Simulation summary

crystal; space group; functional; result
Mg2FeWO6; P2_1/c, #14; r²SCAN+U; atomic volume 10.5 A^3/atom
EuPtSbO6; P-31c; DFT-r2SCAN; magnetic moment per atom 0.67 μ_B/atom
Y3Rh9Sn3P2; P-62m; DFT-r2SCAN; average interband dielectric loss factor ε″ over the 800–2500 nm band 30
NaCu2HfCl8; P-1, #2; r²SCAN+U+rVV10; "Bader volume averaged over Na sites 8.6 Å^3; Bader volume averaged over Cu sites 13.2 Å^3; Bader volume averaged over Hf sites 11.4 Å^3; Bader volume averaged over Cl sites 29.6 Å^3"
Y3ScSi2; Immm; DFT-r2SCAN; "slope of ln(magnetic moment) vs. ln(volume) 1.40; bulk modulus (K) 70.8 GPa"
AgIn5Te4Se4; P-42m, #111; r²SCAN+rVV10; "G-modulus 14.3 GPa; elastic modulus (E) 37.2 GPa; Poisson ratio 0.30; mass per unit volume 5.65 g/cm3; bulk modulus (K) 30.7 GPa; universal elastic anisotropy index 1.0"
TaWO5; C2/c; r²SCAN+U; "dE_g/dP -6.0 meV/GPa; calculated band gap volume deformation potential 1.30 eV; calculated slope of the minimum direct gap vs. ln(V/V0) 0.72 eV; slope of ln(magnetic moment) vs. ln(volume) 0.47; bulk modulus (K) 218 GPa"
SrLa3Ir; Imma, #74; DFT-r2SCAN; "CIELAB lightness L* 78; a* (CIELAB colour) -3; b* value 6; chroma in the CIE L*a*b* colour space 7"
CaAl2; Imma, #74; DFT-r2SCAN; "EFG Vzz (Ca) 0.85 ×10²¹ V/m²; Ca quadrupolar asymmetry parameter ηQ 0.55; magnitude of CQ(Ca) 0.842 MHz; position of the highest-frequency peak in the calcium NQR spectrum 0.175 MHz; EFG Vzz (Al) 0.99 ×10²¹ V/m²; Al quadrupolar asymmetry parameter ηQ 0.32"
Y3Rh8In; R3m, #160; DFT-r2SCAN; "real part of the dielectric function at 633 nm -15; imaginary part of the dielectric constant at a wavelength of 633 nm 31"
YGe2NbO8; I-4m2, #119; DFT-r2SCAN; "C11 351 GPa; C12 69.3 GPa; C13 133 GPa; C33 448 GPa; C44 79.9 GPa; C66 38.2 GPa"
Na3Sr2RuO6; C2/m, #12; DFT-r2SCAN; ΔHf -2.03 eV atom⁻¹